Simulation summary

Compound, Symmetry, Theory, Remark, Result, lab value
CuCa₂GaSe₄, "I4̄2m, tetragonal", PBE, -, mass per unit volume 3.819 g/cm3; avg. NN distance r_NN 2.571 angstrom; cell length a 6.055 angstrom; length of lattice vector c 12.55 angstrom; average distance from the Ca site to its 4 nearest neighbors 2.823 angstrom, -
tetragonal BaTiO₃, -, PBEsol, -, mass per unit volume 6.099 g/cm3; avg. NN distance r_NN 2.083 angstrom; cell length a 3.957 angstrom; length of lattice vector c 4.054 angstrom; average distance from the Ba site to its 8 nearest neighbors 2.790 angstrom, "density 6.02 g/cm³ (perovskite), a = 3.994, c = 4.022 Å (tetragonal, polycrystal, X-ray diffraction)"
ordered GaP₀.₂₅As₀.₇₅, "P3m1, trigonal", PBE, -, mass per unit volume 4.829 g/cm3; avg. NN distance r_NN 2.447 angstrom; cell length a 4.010 angstrom; length of lattice vector c 13.20 angstrom; average distance from the Ga site to its 4 nearest neighbors 2.462 angstrom, -
Zr₂TiVSi₈, "P2, monoclinic", PBEsol, -, "mass per unit volume 4.758 g/cm3; avg. NN distance r_NN 2.534 angstrom; cell length a 4.839 angstrom; b 8.649 angstrom; length of lattice vector c 4.840 angstrom; ∠(a, c) of the conventional cell 119.3 °", -
Sb2Ga3As5, Cm, PBE, "doubtful: the cells may differ in a second way, such as a distortion that only some of them made, so their differences needn't come from the stated change", "mass per unit volume 5.292 g/cm3; avg. NN distance r_NN 2.562 angstrom; cell length a 6.945 angstrom; b 4.044 angstrom; length of lattice vector c 18.50 angstrom; ∠(a, c) of the conventional cell 92.10 °", -
PbSrZr2O6, P4/mmm, r2SCAN, -, mass per unit volume 6.633 g/cm3; avg. NN distance r_NN 2.245 angstrom; cell length a 4.155 angstrom; length of lattice vector c 8.314 angstrom; average distance from the Zr site to its 6 nearest neighbors 2.078 angstrom, -
KLuIrO4, I4mm, PBEsol, -, mass per unit volume 8.807 g/cm3; avg. NN distance r_NN 2.058 angstrom; cell length a 3.850 angstrom; length of lattice vector c 11.96 angstrom; first-shell ⟨d⟩ at the Lu site 2.074 angstrom, -
ErS, Fm-3m, PBE, not the ground state, mass per unit volume 7.665 g/cm3; avg. NN distance r_NN 2.785 angstrom; cell length a 5.569 angstrom; average distance from the Er site to its 6 nearest neighbors 2.785 angstrom, "density 8.38 g/cm³, a = 5.424 Å (NaCl type)"